Formula; Symmetry; Case; Functional; Remark; Result
Mg15TeSe2S12; Imm2, no. 44; point defect H_i; r²SCAN, against HSE06's band edges; -; "defect donor level below the conduction band edge 0.69 eV; E_A − E_V 1.22 eV; deepest defect level measured from the nearest band edge 0.69 eV; defect formation energy of interstitial hydrogen in the +1 charge state for E_F at the top of the valence band 1.26 eV"
Ga2ZnSiN4; Pmn21, no. 31; point defect C_N; r²SCAN, against HSE06's band edges; -; "defect donor level below the conduction band edge 3.67 eV; depth of the impurity acceptor level above the top of the valence band 1.66 eV; deepest defect level measured from the nearest band edge 1.66 eV"
MgWO4 (magnesium tungsten oxide); C2/m, no. 12; point defect Cl_i; r²SCAN, against HSE06's band edges; -; "defect donor level below the conduction band edge 4.07 eV; E_A − E_V 1.80 eV; deepest defect level measured from the nearest band edge 1.80 eV"
ZnMgO2; P4/mmm, no. 123; point defect Cu_Mg; r²SCAN, against HSE06's band edges; -; "defect donor level below the conduction band edge 2.53 eV; E_A − E_V 2.64 eV; depth of the deepest copper defect level 0.97 eV"
MgCu2SiTe4; Pmn21, no. 31; point defect H_i; r²SCAN+rVV10, against HSE06's band edges; -; "defect donor level below the conduction band edge 1.17 eV; E_A − E_V 0.38 eV; deepest defect level measured from the nearest band edge 0.38 eV; defect formation energy of interstitial hydrogen in the +1 charge state for E_F at the top of the valence band 1.42 eV"
IrPrH6; R-3m, no. 166; point defect Ca_Pr; r²SCAN, against HSE06's band edges; 4f levels left out; "defect donor level below the conduction band edge 2.05 eV; deepest defect level measured from the nearest band edge 1.13 eV; depth of the impurity acceptor level above the top of the valence band 1.13 eV"
Al2TeO6; P42/mnm, no. 136; point defect Cu_i; r²SCAN, against HSE06's band edges; -; "defect donor level below the conduction band edge 0.57 eV; E_A − E_V 3.66 eV; deepest defect level measured from the nearest band edge 2.03 eV"
Mg4As2Te; I-4m2, no. 119; point defect H_i; r²SCAN, against HSE06's band edges; -; "defect donor level below the conduction band edge 0.76 eV; deepest defect level measured from the nearest band edge 0.76 eV; E_A − E_V 1.32 eV; defect formation energy of interstitial hydrogen in the +1 charge state for E_F at the top of the valence band 0.36 eV"
Al2SeO6; P42/mnm, no. 136; point defect Cu_i; r²SCAN, against HSE06's band edges; -; "defect donor level below the conduction band edge 1.27 eV; E_A − E_V 2.58 eV; deepest defect level measured from the nearest band edge 1.65 eV"
InZn2LiTe4; I-42m, no. 121; point defect H_i; r²SCAN+rVV10, against HSE06's band edges; -; "defect donor level below the conduction band edge 1.14 eV; E_A − E_V 1.12 eV; deepest defect level measured from the nearest band edge 1.12 eV; defect formation energy of interstitial hydrogen in the +1 charge state for E_F at the top of the valence band 1.02 eV"
SnF4; I4/mmm; Ta on Sn's site; r²SCAN+rVV10, against HSE06's band edges; -; "defect donor level below the conduction band edge 1.33 eV; deepest defect level measured from the nearest band edge 1.33 eV"
CuSi2BN4; Pmn21, no. 31; point defect Fe_B; r²SCAN, against HSE06's band edges; -; "defect donor level below the conduction band edge 3.53 eV; E_A − E_V 2.24 eV; deepest defect level measured from the nearest band edge 1.86 eV"